Computed values

Q: What does DD-RSH-CAM give for Bi$_{\mathrm{Zn}}$ in ordered inverse spinel Zn$_2$SnO$_4$ in P4$_1$22 (4c Wyckoff site, 4 O neighbors, mean distance 1.99 Å)?
A: The emission width at 300 K (electron capture at charge +2) is 0.64 eV.

Q: What does rev-vdW-DF2//r²SCAN+rVV10 give for the reaction O(g) → O(surface) on O/Ru(0001) with 7.9 O atoms nm⁻² adsorbed on the originally clean surface (simulation cell with a 0.76 nm² cross-section parallel to the surface) (remark: r2SCAN+rVV10 missed its lab check)?
A: The mean reaction energy (from zero up to this coverage) is -5.89 eV.

Q: What does scalar-relativistic ωB97M-V give for the isolated neutral Al–Br diatomic system (state: lowest found, energy reference: free atoms) (remark: not checked against measurements)?
A: The interaction energy (0.2 Å apart) is 8661.0 eV, the interaction energy (0.25 Å apart) is 5419.5 eV, the interaction energy (0.3 Å apart) is 3534.6 eV, the interaction energy (0.35 Å apart) is 2399.3 eV, the interaction energy (0.4 Å apart) is 1697.2 eV and the interaction energy (0.45 Å apart) is 1245.9 eV.

Task: estimate the rev-vdW-DF2 result for CH$_3$N(CH)CH$_2$CH$_2$N(CH$_3$)CH$_3$* on Al/Ni-terminated NiAl(110) (remark: this method missed its lab check).
Answer: formation energy (against CH4(g), NH3(g) and H2(g)) 5.51 eV

Task: estimate the DFT (LDA) result for the polar o-phase of Hf$_{0.75}$Zr$_{0.25}$O$_2$ (Pca2₁) (no applied stress, one SQS realization with cell contents Hf$_{24}$Zr$_8$O$_{64}$).
Answer: mean static permittivity (at fixed strain) 21.9, static permittivity along the long axis a (at fixed strain) 19.5, static permittivity along b (at fixed strain) 24.3 and static permittivity along the polar axis c (at fixed strain) 21.9

Q: What does rev-vdW-DF2 give for Zn in place of one Al atom 1.1 Å below the Al-terminated Al3Ti(110) surface?
A: The height of Zn above the clean surface's top atoms is -1.02 Å, the displacement of Zn from the lattice site is 0.08 Å, the distance from Zn to the nearest Al is 2.71 Å, the distance from Zn to the nearest Ti is 2.75 Å, the Bader charge of Zn is -0.65 e and the largest displacement of a host atom is 0.03 Å.

Task: estimate the ωB97M-V//ωB97X-D3(BJ) result for the gas-phase dissociation PH2(OSiMe3)⁺ → PH(OSiMe3) + H⁺ (remark: not checked against measurements).
Answer: dissociation energy at 0 K 8.35 eV

Task: estimate the r²SCAN on r²SCAN+rVV10 geometries result for a surface C atom (bonded to 3 H, and to O of the adsorbate; 1.3 Å below the adsorbate-free surface's top heavy atom) beside reacted O2 (turned into CH3O2 (with CH3 from the slab, on Si)) on α-cristobalite SiO2(101) with 2.4 OSiMe3 and 2.4 OH per nm² (coverage 0.61 per nm²) (remark: one of several forms of this termination; other products may be lower).
Answer: Bader charge of C (ground state) 0.50 e and Bader charge of C (with the core hole, counting its charge) -0.56 e

Task: estimate the scalar-relativistic LDA result for the isolated neutral Fe–Se diatomic system (state: lowest found, energy reference: free atoms) (remark: not checked against measurements).
Answer: interaction energy (1.2 Å apart) 35.18 eV, interaction energy (1.3 Å apart) 20.23 eV, interaction energy (1.4 Å apart) 10.83 eV, interaction energy (1.5 Å apart) 4.677 eV, interaction energy (1.6 Å apart) 0.648 eV and interaction energy (1.8 Å apart) -3.403 eV

Q: What does HSE06 on r²SCAN geometries give for an O atom (bonded to 3 In; to 4 In without the defect; 3.23 Å from the defect) at interstitial H (charge +1; as a hydroxyl; nearest metals Ga at 2.4 Å, In at 2.5 Å, Ga at 2.5 Å, In at 2.6 Å and In at 3.3 Å) in In-Ga-O in the amorphous phase (In:Ga at. ratio 3:1) (remark: such values missed their lab check; a learned potential made the glass)?
A: The quadrupole coupling C_Q of ¹⁷O is 5.51 MHz.

Task: estimate the PBEsol + Landauer transport result for the Al-doped Σ13 (510)[001] symmetric tilt GB in fcc Cu (substitutional at Cu site, 1.02 solute atoms/nm²) (remark: the same calculation in r2SCAN missed its lab check on pure metals' clean boundaries; may not be converged).
Answer: specific resistance added to the clean boundary's -0.001 fΩ m², specific resistance 0.111 fΩ m², mean electron reflection probability 11.1 % and Landauer conductance per area 1.007 ×10¹⁵ S/m²

Q: What does RPBE//rev-vdW-DF2 give for C2 on the Mo/Si-terminated (110) surface of tetragonal MoSi$_2$ (remark: the same calculation in rev-vdW-DF2 missed its lab check)?
A: The formation energy (against CH4(g) and H2(g)) is 3.69 eV.

Q: What does r²SCAN + Landauer transport give for Mn at the Σ11 (113)[1-10] STGB in fcc Ir (substitutional at Ir site, 8.16 solute atoms/nm²) (remark: this method missed its lab check on pure metals' clean boundaries; what a magnetic solute adds depends strongly on the functional; may not be converged)?
A: The specific resistance of one spin channel alone (spin up) is 0.902 fΩ m² and the specific resistance of one spin channel alone (spin down) is 1.88 fΩ m².

Task: estimate the harmonic transition-state theory on RPBE//rev-vdW-DF2 result for the reaction ZrCpCl2* → ZrCl2* + (Cp)* on Si-terminated ZrSi2(021) (axes c < a < b) (remark: close to its periodic image, so may depend on the cell's size; the barrier may be too low, as DFT didn't follow the whole path; a much lower path may exist).
Answer: log10 of the forward rate constant in s⁻¹ (200 °C) -6.4, log10 of the forward rate constant in s⁻¹ (300 °C) -3.0, log10 of the forward rate constant in s⁻¹ (400 °C) -0.6 and log10 of the backward rate constant in s⁻¹ (300 °C, per site at unit coverages) 5.1

Q: What does ωB97M-V//ωB97X-D3(BJ) give for gaseous GaF2Br (name: bromodifluorogallium) (remark: not checked against measurements)?
A: The adiabatic ionization energy is 11.31 eV, the vertical electron affinity is 0.61 eV, the adiabatic electron affinity is 1.90 eV and the anion vertical detachment energy is 3.21 eV.

Q: What does r²SCAN-D4//PBE0-D3(BJ) give for the gas-phase reaction SiCl4(thf) → SiCl4 + THF (thf: tetrahydrofuran) (remark: not checked against measurements; a ligand is only loosely held)?
A: The bond dissociation enthalpy at 298 K is 13.4 kJ/mol.